Simulation summary

We ran r2SCAN on BaSr6Au3 [P21/m, monoclinic] and found that its average Bader volume of Ba is 55.2 Å^3, its average Bader volume of Sr is 32.2 Å^3 and its average Bader volume of Au is 58.3 Å^3.
We ran r2SCAN+rVV10 on MgGa2Te3Se [P1, triclinic] and found that its average Bader volume of Mg is 7.5 Å^3, its average Bader volume of Ga is 17.2 Å^3, its average Bader volume of Te is 44.1 Å^3 and its average Bader volume of Se is 37.1 Å^3.
When Zr10RhSnSb4 [I422, tetragonal] is calculated with r2SCAN, the average Bader volume of Zr is 17.6 Å^3, the average Bader volume of Rh is 24.9 Å^3, the average Bader volume of Sn is 25.6 Å^3 and the average Bader volume of Sb is 30.6 Å^3.
We ran r2SCAN on Y4RhInGe4 [C2/m, monoclinic] and found that its average Bader volume of Y is 16.4 Å^3, its average Bader volume of Rh is 21.5 Å^3, its average Bader volume of In is 27.9 Å^3 and its average Bader volume of Ge is 25.0 Å^3.
When Ta2Nb3W [Cmmm, orthorhombic] is calculated with r2SCAN, the average Bader volume of Ta is 18.4 Å^3, the average Bader volume of Nb is 16.2 Å^3 and the average Bader volume of W is 20.4 Å^3.
We ran r2SCAN+U on Li2CeCoO4 [I-42m, tetragonal] and found that its average Bader volume of Li is 2.9 Å^3, its average Bader volume of Ce is 16.1 Å^3, its average Bader volume of Co is 10.0 Å^3 and its average Bader volume of O is 13.9 Å^3.
When Y2AlCrO6 [P21/c, monoclinic] is calculated with r2SCAN+U, the average Bader volume of Y is 11.8 Å^3, the average Bader volume of Al is 3.1 Å^3, the average Bader volume of Cr is 7.4 Å^3 and the average Bader volume of O is 11.9 Å^3.
We ran r2SCAN on La2FeRu3 [R-3m, rhombohedral] and found that its average Bader volume of La is 19.6 Å^3, its average Bader volume of Fe is 13.8 Å^3 and its average Bader volume of Ru is 19.6 Å^3.